| Formula | Symmetry | Case | Functional | Remark | Highest-frequency Γ mode without LO–TO splitting [cm⁻¹] | experimental value |
|---|---|---|---|---|---|---|
| B2 AuMg | #221 | (001)-plane biaxial strain: +2.25%, cell clamped out of plane | EAM (force field) | without LO-TO splitting | 235 | - |
| strontium magnesium silicide (SrMg2Si2) | #139 | - | GGA-PBEsol | without LO-TO splitting | 381 | - |
| CsKNaSb | P-3m1 | -1.5% uniaxial strain along [11-20] | GGA-PBEsol | without LO-TO splitting | 153 | - |
| CaZnGeSe4 | #82 | - | r²SCAN | without LO-TO splitting | 287 | - |
| lanthanum scandium arsenide (LaScAs) | #129 | - | MACE-MPA-0 (machine-learned potential) | without LO-TO splitting | 256 | - |
| K3H2F | #71 | at 1.5 GPa | SG4 | without LO-TO splitting | 731 | - |
| B4N2PAs | P3m1 | at 12 GPa | HSE | without LO-TO splitting | 1092 | - |
| V4Cr intermetallic | #166 | at 12 GPa | HSE | without LO-TO splitting | 318 | - |
| NaMgAgF6 | P312 | - | r²SCAN | doubtful: the cells may be in different spin or electronic states, so their differences needn't come from the stated change; without LO-TO splitting | 448 | - |
| vanadium gallium carbide (V3GaC2) | #194 | - | GGA-PBEsol | without LO-TO splitting | 711 | - |
| Ge2SeS2 | #9 | - | GGA-PBEsol | without LO-TO splitting | 401 | - |
| Pb2HgSSe2 | #44 | - | GGA-PBEsol | without LO-TO splitting | 175 | - |
| Sc4AgAl3 intermetallic | #139 | - | PET-OMat-S (machine-learned potential) | doubtful: it relaxed to a cell whose proportions differ from the given one's by over 8%; without LO-TO splitting | 302 | - |
| ordered GaAs0.5Sb0.5 | #115 | - | GGA-PBEsol | without LO-TO splitting | 249 | - |
| Rh3PtGa2 | P-3m1 | - | HSE | without LO-TO splitting | 232 | - |
| In6NP4As | P3m1 | - | PET-OMat-S (machine-learned potential) | without LO-TO splitting | 472 | - |
| HgAs4Sb4S | #160 | - | PET-OMat-S (machine-learned potential) | doubtful: it relaxed to a cell whose proportions differ from the given one's by over 8%; without LO-TO splitting | 239 | - |
| cobalt iron boride (CoFeB2) | #38 | - | GGA-PBEsol | without LO-TO splitting | 700 | - |
| Heusler TaNi2Al | - | +0.5% (001) biaxial strain | GGA-PBEsol | without LO-TO splitting | 307 | - |
| InGa3AsSb3 | #156 | keeping the InGa3PSb3 lattice | GGA-PBEsol | without LO-TO splitting | 249 | - |
| baddeleyite-type TiO2 | #14 | (001)-plane biaxial strain: +3%, cell clamped out of plane | PET-MAD-S 1.6 (machine-learned potential) | without LO-TO splitting | 778 | unstrained TiO2 (rutile, P42/mnm): highest zone-centre phonon 826 cm⁻¹ (B2g, highest Raman-active mode) |
| niobium boride (Nb3B4) | #71 | - | GGA-PBEsol | without LO-TO splitting | 760 | - |
| ordered Ga0.25Al0.75As | #121 | - | GGA-PBEsol | without LO-TO splitting | 371 | - |
| ZrPdAuSn intermetallic | #216 | keeping the ZrPdCuSn lattice | GGA-PBEsol | without LO-TO splitting | 175 | - |
| MgPtAgIn intermetallic | #216 | keeping the MgPtCuIn lattice | r²SCAN | without LO-TO splitting | 269 | - |
| HfMoSn2S8 | C2/m | at 2 GPa | r²SCAN | without LO-TO splitting | 347 | - |
| ordered Cd0.5Hg0.5Se | #8 | +0.75% (001) biaxial strain | Stillinger-Weber (force field) | without LO-TO splitting | 245 | - |
| CoPt2Al4 intermetallic | #166 | +1.2% (0001) biaxial strain | MACE-MPA-0 (machine-learned potential) | without LO-TO splitting | 322 | - |
| TaNb4Mo intermetallic | #65 | ε = +2% along [100], all other strain components zero | GGA-PBEsol | without LO-TO splitting | 226 | - |
| Sn4PbGeSi2 | #8 | +1.5% (001) biaxial strain | r²SCAN | without LO-TO splitting | 354 | - |
| strontium copper sulfide (Sr2CuS3) | #71 | keeping the Ba2CuS3 lattice | SevenNet-l3i5 (machine-learned potential) | without LO-TO splitting | 222 | - |
| AlSeH | P1 | on the lattice of GaSeH | HSE06+D3(BJ) | doubtful: the differences between the cells may be largely numerical noise or rounding; without LO-TO splitting | 4304 | - |